| Compound | System | Functional | Remark | Mean bond distance of the stretching bonds [Å] | k<sub>∥</sub> (Cartesian, interatomic, along the bond) [eV/Å²] | H-bond contact distance between H and N [Å] |
|---|---|---|---|---|---|---|
| NH<sub>2</sub>-terminated α-cristobalite SiO<sub>2</sub>(101) (4.9 NH<sub>2</sub>/nm²) | band of the N-H stretch of weakly hydrogen-bonded NH2 bonded to Hf and Si (the higher in wavenumber of 2 such; one mode per cell) at the reacting site after the step N-H* + Hf(NEtMe)4 → N-Hf(NEtMe)3* + HNEtMe, 1.6 nm² cell | r2SCAN+rVV10 | one of several forms of this termination; the product may have lower forms | 1.021 | 38.5 | 2.41 |